Simulation summary

Within GGA-PBEsol, a (11-20)-oriented Ba1 Co1 F6 surface (space group R-3m) (3.6 Å film) (remark: doubtful) is found to have an IP of 7.08 eV.